Task: estimate the HSE06 hybrid DFT result for the O_i defect in MgO (charge -1, spin 1/2, about D3d symmetry, nucleus: Mg with 6 O at 2.11 to 2.17 Å, 2.63 Å from the atom with the most spin, mean of 2 alike) (remark: this charge is never the stable one).
Answer: quadrupole coupling eQVzz/h of ²⁵Mg 2.47 MHz, field-gradient asymmetry η 0.00 and net spin on the atom (in its Voronoi cell) 0.003 electrons